Computed values

| Compound | Symmetry | Functional | Remark | Energy of mixing from Sc2Pb and Mn2Pb in the P63/mmc structure [meV/atom] |
|---|---|---|---|---|
| ScMn$_{3}$Pb$_{2}$ | P$\bar{3}$m1, No. 164 | TM | not the ground state; doubtful: it includes the strain energy of another functional's geometry | -26.76 |